{"compound": "clean Si(001)-2×1", "system": "reaction Si2H6(g) → Si2H5* + H* (dissociative adsorption; Si2H5 goes to the Ge atom and H to the Si atom) at the two atoms of one dimer (bare Si and bare Ge), 2.36 nm² cell", "method": "r²SCAN+rVV10", "length of the new Si-Ge bond in the product [Å]": 2.38, "length of the new H-Si bond in the product [Å]": 1.49}
{"compound": "otherwise H-covered Ge(110)", "system": "reaction SiH2(g) → SiH2* (addition to dangling bonds; the Si atom bridges the two sites) at two bonded surface atoms (bare Ge and bare Ge), 1.36 nm² cell", "method": "r²SCAN+rVV10", "length of the new Si-Ge bond in the product (shorter of two) [Å]": 2.37, "length of the new Si-Ge bond in the product (longer of two) [Å]": 2.37}
{"compound": "strained Ge₀.₈₇₅Sn₀.₁₂₅(001)-(2×1):H, lattice-matched in plane to Ge (−1.9%), with the reaction site excluded from the H coverage", "system": "reaction SiHCl3(g) → SiHCl2* + Cl* (dissociative adsorption) at the two atoms of one dimer (bare Ge and bare Ge), 2.56 nm² supercell", "method": "r²SCAN+rVV10", "remark": "one random arrangement of the alloy", "length of the new Si-Ge bond in the product [Å]": 2.36, "length of the new Cl-Ge bond in the product [Å]": 2.19}